- ZrNi$_{2}$Au intermetallic in I$\bar{4}$m2: r2SCAN meta-GGA shortest Ni–Au bond length 2.66 angstrom, shortest Zr–Ni bond length 2.66 angstrom
- strontium rhodium antimonide (Sr$_{2}$Rh$_{3}$Sb$_{2}$) in C2/m: r2SCAN meta-GGA shortest Rh–Sb bond length 2.57 angstrom, shortest Sr–Rh bond length 3.22 angstrom
- Ba$_{5}$Ag$_{2}$Zn$_{5}$ intermetallic in C2/m: r2SCAN meta-GGA shortest Ag–Zn bond length 2.65 angstrom, d$_{NN}$(Zn–Zn) 3.39 angstrom, shortest Ba–Zn bond length 3.40 angstrom, shortest Ba–Ag bond length 3.41 angstrom
- Fe$_{2}$RhPd$_{5}$ intermetallic in Pbam: r2SCAN meta-GGA shortest Fe–Rh bond length 2.67 angstrom, shortest Fe–Pd bond length 2.69 angstrom, d$_{NN}$(Pd–Pd) 2.70 angstrom